Calculated properties

| crystal | space group | case | functional | remark | substitution energy E_sub [eV] |
|---|---|---|---|---|---|
| cubic Laves phase NbCr₂ | - | Pb substituting for Nb, on 1 of 8 sublattice sites | DFT (LDA) | doubtful: it includes the strain energy of another functional's geometry | 1.38 |
| BaSrGe₃ | C2/c, #15 | Bi substituting for Ge (site 2 of 3), on 1 of 18 sublattice sites | DFT-r2SCAN | - | -0.13 |
| YRhBi₂ | C2/m, #12 | Ag substituting for Rh, on 1 of 8 sublattice sites | DFT-r2SCAN | doubtful: the cells may differ in a second way, such as a distortion that only some of them made, so their differences needn't come from the stated change | 0.65 |
| La₂Au₃ZnGa₄ | P-4m2, #115 | Ge substituting for Ga (site 1 of 3), on 1 of 16 sublattice sites | PET-OMat-S (machine-learned potential) | - | 0.14 |
| AgCu₂PS₄ | Pmn2₁, #31 | Ca substituting for Ag, on 1 of 4 sublattice sites | DFT-HSE06 | doubtful: it includes the strain energy of another functional's geometry | -1.77 |
| D019 Ti₃In | - | Nb substituting for In, on 1 of 6 sublattice sites | vdW-DF | doubtful: it includes the strain energy of another functional's geometry | 0.69 |
| tetragonal SrHfO₃ | I4/mcm, #140 | In substituting for Hf, on 1 of 6 sublattice sites | DFT-r2SCAN | - | 8.38 |
| KReO4 | C2/c | Cs substituting for K, 1 in 4 | DFT-PBEsol | - | 0.10 |
| FeSi2 | P4/mmm | Re substituting for Fe, 1 in 8 | AM05 | doubtful: it includes the strain energy of another functional's geometry | 1.30 |
| MoAl₅ | R-3c, #167 | Pt substituting for Mo, on 1 of 8 sublattice sites | optB88-vdW | doubtful: it includes the strain energy of another functional's geometry | 0.31 |
| Ti6NbBi | Amm2 | Pb substituting for Bi, 1 in 4 | DFT-HSE06 | doubtful: it includes the strain energy of another functional's geometry | 0.27 |
| 1T-TaS₂ | - | Ge substituting for Ta, on 1 of 9 sublattice sites | optB88-vdW | doubtful: it includes the strain energy of another functional's geometry | 2.44 |
| B₅N₂P₂As | I-4m2, #119 | Al substituting for B (next to 2 N), on 1 of 25 sublattice sites | rev-vdW-DF2 | doubtful: it includes the strain energy of another functional's geometry | -0.17 |
| InS | Pnnm | Zr substituting for In, 1 in 16 | PET-MAD-S 1.6+D3(BJ) (machine-learned potential) | - | -1.41 |
| SrRh₂Sn₂ | Cmme, #67 | In substituting for Sn (5-fold site), on 1 of 12 sublattice sites | N12 | doubtful: it includes the strain energy of another functional's geometry | 0.70 |
| CdB2GeO6 | R-3 | In substituting for B, 1 in 8 | DFT-r2SCAN | - | 4.75 |
| PtPd3Al3Ge | R3 | In substituting for Pd, 1 in 12 | DFT-r2SCAN | - | 3.21 |
| Cs₃HSe₂O₈ phase III | - | K substituting for Cs (9-fold site), on 1 of 6 sublattice sites | DFT-PBEsol | - | 0.23 |
| Y3BiO6 | R-3 | La substituting for Y, 1 in 12 | DFT-HSE06 | - | 0.47 |
| paolovite (Pd₂Sn) | - | Ti substituting for Sn, on 1 of 8 sublattice sites | DFT-HSE06 | - | 0.07 |
| CrCo₂Ga Heusler alloy | - | Mn substituting for Cr, on 1 of 8 sublattice sites | DFT-PBEsol | - | -0.47 |
| Cd₃Hg₄STe₆ | P1, #1 | Zn substituting for Hg (site 2 of 4), on 1 of 8 sublattice sites | r2SCAN+D3(BJ)-ATM+SOC | doubtful: it includes the strain energy of another functional's geometry | -0.65 |
| Ge₂N₂O | Cm, #8 | Ta substituting for Ge, on 1 of 12 sublattice sites | DFT-HSE06 | doubtful: it includes the strain energy of another functional's geometry | -0.66 |
| V₂MoCr | Fm-3m, #225 | Mn substituting for Mo, on 1 of 8 sublattice sites | DFT-PBEsol | - | -0.42 |